Simulation summary

crystal  system  method  remark  ¹⁷O C_Q [MHz]
amorphous InGaZnO4  O atom (bonded to 1 Ga and 2 Zn; 4.00 Å from the defect) at an O vacancy holding one H (charge -1; as H on metal; the missing O was bonded to 1 Ga and 2 Zn; nearest metals Ga at 1.7 Å, Zn at 1.9 Å, Zn at 2.1 Å, Ga at 3.2 Å and Ga at 3.6 Å)  LAK on r²SCAN geometries  such values missed their lab check; a learned potential made the glass; it may ionize in a larger cell; metals trap two of the electrons, and in HSE06 such forms are almost never as stable as charge +1  5.05